Compound  Space group  System  Functional  ε∞ (scissor-corrected to the HSE06 gap)  Total (electronic + ionic) dielectric constant with the gap shifted to that of HSE06
Al2InSb3  Imm2  -  PBEsol, with the gap widened to HSE06's  11.0  12.6
SiSeS  Pmmn  carriers: electrons  PBEsol, with the gap widened to HSE06's  5.5  8.0
cubic BAs  -  carriers: holes  PBEsol, with the gap widened to HSE06's  8.8  8.9
cinnabar-type HgSe  -  -  PBEsol, with the gap widened to HSE06's  10.0  28.0